Ba4Mg5La in P4/mmm was studied in vdW-DF-C09, where its DOS within ~0.4 eV of EF equals 0.916 states/eV per atom.
A Ni substitutional on Pt (Ni_Pt) (11-fold site) in Pt7ZnSi2 in I4/mmm (1 in 21) was studied in SG4, where its DOS within ~0.4 eV of EF equals 0.443 states/eV per atom.